Within GGA-PBE, triclinic Mg4ZrSnSi2N8 (P1) (in the Mg4SnGeSi2N8 lattice) is found to have an average nearest-neighbor distance ⟨dNN⟩ of 1.890 Å and a mean bond length between the Zr site and its 4 nearest neighbours of 2.052 Å.
Within HSEsol, double perovskite Ba2ScNbO6 is found to have a calculated band gap of 4.07 eV.
VMoC2 (P4/mmm) was studied in GGA-PBE, where its average volume per atom equals 9.8 Å³/atom.
wurtzite SiGe was studied in GW (G0W0@PBE), where its calculated Eg^dir equals 0.944 eV.
Within GFN1-xTB (tight binding), monoclinic Si5GeN8 (Pm) is found to have a calculated Eg^dir of 4.114 eV.
tetragonal CrNb2N3 (I4/mmm) was studied in MACE-MPA-0 (machine-learned potential) (remark: not the ground state), where its ΔHf equals -0.75 eV/atom.
Au2PbS3 (Cc) (+0.5% uniaxial strain along [010]) was studied in optB86b-vdW, where its me* equals 0.35 mₑ.
trigonal InGa2P3 (P3m1) was studied in GGA-PBEsol, where its K0 equals 77 GPa.
Within GW (G0W0@PBE), GeSi4C5 (P3m1) is found to have a calculated Eg^dir of 3.785 eV.
Within GGA-PBE, monoclinic Mg3Zn5SSe7 (Pm) (+3% isotropic strain within the (010) plane) is found to have a first-shell Se bond distance (max.) of 2.673 Å and a lattice strain Δd/d0 of the (010) planes of -2.031 %.
Within PET-OMat-S (machine-learned potential), MgPt2In3 (R3m) is found to have an average volume per atom of 22.2 Å³/atom.
Within GGA-PBE, hexagonal LaHf3Bi5 (P-62m) (external pressure of 3 GPa) is found to have an a-axis lattice constant of 9.486 Å, a cell parameter along the c axis of 4.378 Å, a mass density of 8.367 g/cc, an average nearest-neighbor distance ⟨dNN⟩ of 2.835 Å, a d_min(Hf–first shell) of 2.778 Å and a first-shell Hf bond distance (max.) of 2.829 Å.